Relaxed structures from a DFT study of SiClN(CH3)2 adsorbed on Sc/Si-terminated ScSi(010) (axes c < a < b)

They can include metastable forms and reference structures, such as a clean host or a free molecule. Learned potentials proposed many of the starting structures, and made any amorphous part.

A slab (C2ClH6NSc32Si33), relaxed in rev-vdW-DF2 with the first 32 atoms held:
75
Lattice="10.8048 0 0 -0.896 10.7675 0 0 0 25" pbc="T T F"
Sc 0.619 0.673 6
Sc 6.022 0.673 6
Sc 3.096 3.365 6
Sc 8.499 3.365 6
Sc 0.171 6.057 6
Sc 5.574 6.057 6
Sc 2.648 8.749 6
Sc 8.051 8.749 6
Si 3.321 0.673 6.562
Si 8.723 0.673 6.562
Si 0.395 3.365 6.562
Si 5.798 3.365 6.562
Si 2.873 6.057 6.562
Si 8.275 6.057 6.562
Si -0.053 8.749 6.562
Si 5.35 8.749 6.562
Si 4.559 2.019 8.182
Si 9.961 2.019 8.182
Si 1.634 4.711 8.182
Si 7.036 4.711 8.182
Si 4.111 7.403 8.182
Si 9.514 7.403 8.182
Si 1.186 10.095 8.182
Si 6.588 10.095 8.182
Sc 1.858 2.019 8.744
Sc 7.26 2.019 8.744
Sc 4.335 4.711 8.744
Sc 9.738 4.711 8.744
Sc 1.41 7.403 8.744
Sc 6.812 7.403 8.744
Sc 3.887 10.095 8.744
Sc 9.289 10.095 8.744
Sc 4.594 2.019 10.933
Sc 9.956 2.028 10.918
Sc 1.649 4.73 10.925
Sc 4.099 7.411 10.944
Sc 1.169 10.079 10.95
Sc 6.536 10.092 10.922
Sc 7.06 4.708 10.957
Sc 9.513 7.377 10.955
Si 9.232 10.06 11.449
Si 1.897 2.043 11.451
Si 7.275 2.016 11.517
Si 4.354 4.713 11.495
Si 9.756 4.697 11.531
Si 1.399 7.407 11.52
Si 6.801 7.393 11.485
Si 3.852 10.096 11.534
Si 0.599 0.676 12.888
Si 3.121 3.366 13.141
Si 0.223 6.011 13.111
Si 7.982 8.773 13.064
Si 6.017 0.679 13.183
Si 8.513 3.378 13.174
Si 5.604 6.062 13.172
Si 2.589 8.741 13.199
Sc 8.769 0.649 13.604
Sc 5.811 3.371 13.591
Sc 2.894 6.048 13.581
Sc 5.319 8.751 13.586
Sc 3.251 0.674 13.651
Sc 0.429 3.259 13.729
Sc 8.355 6.145 13.753
Sc -0.21 8.723 13.854
Si 0.882 0.62 15.19
N 0.261 2.318 15.823
Cl 9.385 7.267 15.791
H 8.983 1.836 15.902
H 2.226 3.025 16.22
C 9.773 2.278 16.532
C 1.25 2.962 16.721
H 9.439 3.301 16.78
H 0.914 3.98 16.983
H 9.841 1.684 17.462
H 1.376 2.388 17.659

A slab (C2ClH6NSc32Si33), relaxed in rev-vdW-DF2 with the first 32 atoms held:
75
Lattice="10.8048 0 0 -0.896 10.7675 0 0 0 25" pbc="T T F"
Sc 0.619 0.673 6
Sc 6.022 0.673 6
Sc 3.096 3.365 6
Sc 8.499 3.365 6
Sc 0.171 6.057 6
Sc 5.574 6.057 6
Sc 2.648 8.749 6
Sc 8.051 8.749 6
Si 3.321 0.673 6.562
Si 8.723 0.673 6.562
Si 0.395 3.365 6.562
Si 5.798 3.365 6.562
Si 2.873 6.057 6.562
Si 8.275 6.057 6.562
Si -0.053 8.749 6.562
Si 5.35 8.749 6.562
Si 4.559 2.019 8.182
Si 9.961 2.019 8.182
Si 1.634 4.711 8.182
Si 7.036 4.711 8.182
Si 4.111 7.403 8.182
Si 9.514 7.403 8.182
Si 1.186 10.095 8.182
Si 6.588 10.095 8.182
Sc 1.858 2.019 8.744
Sc 7.26 2.019 8.744
Sc 4.335 4.711 8.744
Sc 9.738 4.711 8.744
Sc 1.41 7.403 8.744
Sc 6.812 7.403 8.744
Sc 3.887 10.095 8.744
Sc 9.289 10.095 8.744
Sc 4.569 2.014 10.918
Sc 1.62 4.693 10.95
Sc 7.054 4.728 10.925
Sc 4.108 7.438 10.933
Sc 9.523 7.391 10.944
Sc 1.188 10.042 10.922
Sc 9.936 2.016 10.955
Sc 6.583 10.119 10.957
Si 1.829 1.959 11.449
Si 7.245 2.037 11.531
Si 9.743 4.701 11.52
Si 4.355 4.752 11.451
Si 1.415 7.368 11.535
Si 6.813 7.423 11.495
Si 3.884 10.109 11.517
Si 9.281 10.083 11.485
Si 3.102 3.345 12.889
Si 0.649 0.607 13.063
Si 8.449 3.413 13.111
Si 5.572 6.082 13.14
Si 6.033 0.689 13.174
Si 0.169 5.997 13.199
Si 2.655 8.745 13.184
Si 8.054 8.78 13.172
Sc 3.293 0.718 13.604
Sc 8.264 6.077 13.581
Sc -0.048 8.718 13.587
Sc 5.354 8.763 13.591
Sc 5.69 3.391 13.729
Sc 2.879 5.987 13.651
Sc 8.804 0.761 13.752
Sc 0.381 3.205 13.854
Si 3.022 3.619 15.191
Cl 9.834 1.881 15.791
N 4.769 3.155 15.826
H 4.472 1.04 15.913
H 5.299 5.176 16.213
C 4.846 1.866 16.539
C 5.322 4.202 16.719
H 5.895 1.625 16.785
H 6.367 3.958 16.982
H 4.252 1.885 17.472
H 4.738 4.28 17.657

A slab (C2ClH6NSc32Si33), relaxed in rev-vdW-DF2 with the first 32 atoms held:
75
Lattice="10.8048 0 0 -0.896 10.7675 0 0 0 25" pbc="T T F"
Sc 0.619 0.673 6
Sc 6.022 0.673 6
Sc 3.096 3.365 6
Sc 8.499 3.365 6
Sc 0.171 6.057 6
Sc 5.574 6.057 6
Sc 2.648 8.749 6
Sc 8.051 8.749 6
Si 3.321 0.673 6.562
Si 8.723 0.673 6.562
Si 0.395 3.365 6.562
Si 5.798 3.365 6.562
Si 2.873 6.057 6.562
Si 8.275 6.057 6.562
Si -0.053 8.749 6.562
Si 5.35 8.749 6.562
Si 4.559 2.019 8.182
Si 9.961 2.019 8.182
Si 1.634 4.711 8.182
Si 7.036 4.711 8.182
Si 4.111 7.403 8.182
Si 9.514 7.403 8.182
Si 1.186 10.095 8.182
Si 6.588 10.095 8.182
Sc 1.858 2.019 8.744
Sc 7.26 2.019 8.744
Sc 4.335 4.711 8.744
Sc 9.738 4.711 8.744
Sc 1.41 7.403 8.744
Sc 6.812 7.403 8.744
Sc 3.887 10.095 8.744
Sc 9.289 10.095 8.744
Sc 4.553 2.016 10.927
Sc 9.992 2.025 10.947
Sc 1.642 4.698 10.948
Sc 7.034 4.752 10.931
Sc 4.103 7.364 10.934
Sc 9.493 7.414 10.937
Sc 1.161 10.095 10.94
Sc 6.6 10.088 10.915
Si 7.299 2.072 11.439
Si 4.337 4.695 11.519
Si 9.74 4.714 11.504
Si 1.397 7.395 11.481
Si 6.792 7.417 11.518
Si 3.853 10.041 11.459
Si 9.28 10.113 11.536
Si 1.866 2.004 11.552
Si 6.061 0.664 12.859
Si 8.502 3.382 13.126
Si 0.16 6.072 13.124
Si 2.623 8.721 13.142
Si 0.622 0.666 13.195
Si 3.117 3.341 13.151
Si 5.56 6.063 13.187
Si 8.029 8.76 13.167
Sc 5.81 3.303 13.63
Sc 2.85 6.032 13.613
Sc 8.267 6.066 13.589
Sc -0.063 8.737 13.586
Sc 5.298 8.815 13.617
Sc 3.423 0.637 13.706
Sc 8.63 0.696 13.751
Sc 0.403 3.385 13.781
Si 5.914 0.899 15.166
N 7.657 0.508 15.829
H 6.532 9.154 15.959
Cl 0.513 3.59 16.138
H 8.145 2.554 16.17
C 6.858 10.006 16.577
C 8.169 1.595 16.704
H 7.907 9.81 16.862
H 9.214 1.393 16.992
H 6.239 10.029 17.492
H 7.562 1.686 17.625

A slab (C2ClH6NSc32Si33), relaxed in rev-vdW-DF2 with the first 32 atoms held:
75
Lattice="10.8048 0 0 -0.896 10.7675 0 0 0 25" pbc="T T F"
Sc 0.619 0.673 6
Sc 6.022 0.673 6
Sc 3.096 3.365 6
Sc 8.499 3.365 6
Sc 0.171 6.057 6
Sc 5.574 6.057 6
Sc 2.648 8.749 6
Sc 8.051 8.749 6
Si 3.321 0.673 6.562
Si 8.723 0.673 6.562
Si 0.395 3.365 6.562
Si 5.798 3.365 6.562
Si 2.873 6.057 6.562
Si 8.275 6.057 6.562
Si -0.053 8.749 6.562
Si 5.35 8.749 6.562
Si 4.559 2.019 8.182
Si 9.961 2.019 8.182
Si 1.634 4.711 8.182
Si 7.036 4.711 8.182
Si 4.111 7.403 8.182
Si 9.514 7.403 8.182
Si 1.186 10.095 8.182
Si 6.588 10.095 8.182
Sc 1.858 2.019 8.744
Sc 7.26 2.019 8.744
Sc 4.335 4.711 8.744
Sc 9.738 4.711 8.744
Sc 1.41 7.403 8.744
Sc 6.812 7.403 8.744
Sc 3.887 10.095 8.744
Sc 9.289 10.095 8.744
Sc 4.566 2.014 10.918
Sc 9.937 2.022 10.948
Sc 1.631 4.709 10.934
Sc 7.054 4.708 10.947
Sc 4.11 7.425 10.939
Sc 9.523 7.396 10.94
Sc 1.182 10.067 10.932
Sc 6.579 10.103 10.943
Si 1.828 1.987 11.453
Si 7.248 2.034 11.546
Si 4.363 4.739 11.451
Si 9.743 4.697 11.542
Si 1.416 7.393 11.527
Si 6.813 7.399 11.49
Si 3.875 10.103 11.514
Si 9.286 10.095 11.489
Si 3.096 3.366 12.896
Si 0.617 0.661 13.145
Si 5.583 6.057 13.144
Si 6.022 0.667 13.158
Si 8.486 3.363 13.215
Si 0.175 6.05 13.173
Si 8.052 8.746 13.154
Si 2.647 8.766 13.182
Sc 8.729 0.658 13.591
Sc 3.311 0.758 13.612
Sc 8.274 6.067 13.589
Sc -0.057 8.749 13.587
Sc 5.354 8.744 13.581
Sc 0.511 3.35 13.71
Sc 2.886 5.995 13.656
Sc 5.626 3.342 13.759
Si 2.794 3.813 15.359
N 4.387 2.817 15.69
H 3.275 1.006 15.944
H 5.692 4.491 15.902
H 5.053 0.873 16.284
C 4.166 1.524 16.362
C 5.429 3.551 16.437
H 6.334 2.929 16.56
H 3.904 1.669 17.426
H 5.074 3.866 17.435
Cl 2.364 4.155 17.541
